Calculated properties

RbNa₂SbO₄ [I4̄2m, #121] by DFT-r2SCAN -> enthalpy of formation -1.74 eV/atom
B1 uranium antimonide by rMS-RPBEl -> density of states within about 0.2 eV of the Fermi energy 3.170 states/eV per atom, mean Fermi velocity ⟨vF⟩ 0.966 10⁵ m/s, spin polarization near EF 86.98 %, maximum spin magnetic moment on a single atom 2.400 μ_B [expt.: ordered moment = 2.82 μB (rock-salt, for U, neutron scattering)]
Zr₆MnSn₂ [P6̄2m, #189] by DFT-PBEsol -> density of states within about 0.4 eV of the Fermi energy 1.025 states/eV per atom, polycrystalline shear modulus in the Voigt-Reuss-Hill approximation 42.92 GPa, Hill Young's modulus EH 114.5 GPa, C11 170.2 GPa, C12 81.15 GPa, C13 98.74 GPa
Ag4GeSb3Te8 [R-3m], neutral Ag vacancy (site 1 of 2), 32-atom cell, from the pure elements by DFT (LDA) -> E_form 0.10 eV
MgCdZn₂Se₄ [Pmm2, #25], neutral Vac(Se) (next to 2 Cd and 2 Zn), 32-site supercell by DFT-HSE06 -> average outward displacement of the defect's nearest neighbors -0.136 angstrom, largest host-atom relaxation distance 0.697 angstrom
PbZrO3 [Imma], Cu substituting for Pb, 1 in 8 by LC-ωPBE (remark: doubtful) -> computed widest DOS gap near the Fermi level EF 5.496 eV
Cs₂Li₃GaO₄ [Ibam, #72], neutral Vac(Li) (site 1 of 2), 40-site supercell by DFT-HSE06 -> computed widest DOS gap near the Fermi level EF 5.045 eV, computed energy separation between the highest filled and lowest empty states 0.052 eV, net spin magnetisation per cell 1 μ_B, maximum spin magnetic moment on a single atom 0.142 μ_B
RaCuB₂O₅ [C2, #5] by DFT-r2SCAN -> enthalpy of formation -2.37 eV/atom
CaZrO3 [R-3], (10-11) surface, 9.2 Å film by DFT-PBEsol -> IP 5.24 eV
Hf₃NbCN₂ [I4mm, #107] by PBEsol+DMFT -> largest long-lived d-shell local moment in the paramagnetic state 0.080 μ_B, largest unscreened (instantaneous) d-shell local moment 1.642 μ_B, QP mass enhancement 1.039
AgZn4 [I4/mmm], neutral Ag vacancy, 25-atom cell, Ag-rich by DFT-PBEsol -> E_form 0.57 eV
V₄C₂PS [P6̄m2, #187], N(C), 1 of 8 replaced by r2SCAN+D3(BJ)-ATM -> substitution energy E_sub -0.84 eV
Mn₃CoSi [P2₁3, #198], (001) face, 6.0 Å slab by DFT-PBEsol (remark: doubtful: the cells may be in different spin or electronic states, so their differences needn't come from the stated change) -> surface formation energy 3.07 J/m²
TaWSSe₃ [Cm, #8] by vdW-DF -> density of states within about 0.4 eV of the Fermi energy 0.370 states/eV per atom
Ga₇AsSb₆ [Imm2, #44] by DFT-r2SCAN -> lattice parameter a 4.297 angstrom, cell parameter along the b axis 30.04 angstrom, c-axis length 6.054 angstrom
Ca₂RuSi₂ [C2/m, #12], (001) face, 8.8 Å slab by optPBE-vdW -> density of states within about 0.2 eV of the Fermi energy 0.776 states/eV per atom